Calculated properties

| Crystal | Case | Functional | Remark | Result |
|---|---|---|---|---|
| rearranged form of amorphous Al2O3 with F, then modified (O replaced by 2 F: 0.9 per nm²) | recoil ejection of AlF2 from the surface, kick along the outward normal to the group AlF2 as a whole, which has 2 Al-O bonds to the surface and whose Al lies 1.32 Å below the highest atom, 1.11 nm² cell at 0 K, one trajectory after a recoil of 15.64 eV | r2SCAN molecular dynamics | a learned potential made the glass | increase in potential energy at t = 7.93 fs 1.06 eV; increase in potential energy at t = 16 fs 2.51 eV; increase in potential energy at t = 24.36 fs 3.71 eV; increase in potential energy at t = 33.17 fs 4.76 eV; increase in potential energy at t = 42.67 fs 6.08 eV; increase in potential energy at t = 55.31 fs 7.92 eV |
| hydroxylated monoclinic-HfO$_{2}$($\bar{1}$11) carrying 2.3 terminal and 2.3 bridging OH/nm², after 4.6/nm² substitutions of Cl for OH | one impact of a neutral 25 eV Ar atom, 0° off-normal, 0 K slab, initial line of flight 0.71 Å from Cl (1.5 Å above z = 0) and 0.86 Å from Hf (0.8 Å below), depth z positive into the slab from the outermost host atom | r2SCAN molecular dynamics | one trajectory, not a mean | increase in potential energy at t = 1.2 fs -0.01 eV; increase in potential energy at t = 7.1 fs 0.09 eV; increase in potential energy at t = 13 fs 1.06 eV; increase in potential energy at t = 19 fs 5.68 eV; increase in potential energy at t = 24.2 fs 10.21 eV; increase in potential energy at t = 27.2 fs 9.42 eV |
| Mo(110), with half a layer of O in threefold hollows (2×1), then modified (added Cl: 7.2 per nm²) | recoil ejection of Cl from the surface, outward normal impulse on an outermost chlorine atom bound to the surface via 3 molybdenum neighbors, recoil energy 3.317 eV, one trajectory in a 1.12 nm² simulation cell at 0 K | r2SCAN molecular dynamics | the fragment may still share charge with the slab where its flight was stopped | increase in potential energy at t = 13.99 fs 0.57 eV; increase in potential energy at t = 26.3 fs 1.16 eV; increase in potential energy at t = 43.5 fs 1.73 eV; increase in potential energy at t = 64.5 fs 2.15 eV; increase in potential energy at t = 85.5 fs 2.35 eV |
| (100)-oriented Si slab with a 2×1 reconstruction and every dimer atom singly terminated by H | one impact of a neutral 50 eV Ar atom, along the normal, straight-in line passing 0.35 Å from H (z = +1.4 Å) and 0.28 Å from Si (z = 0), z from the top, slab at 0 K, depth convention positive below the host's highest atom | r2SCAN molecular dynamics | one trajectory, not a mean | increase in potential energy at t = 352.8 fs 17.74 eV; increase in potential energy at t = 436.4 fs 19.18 eV |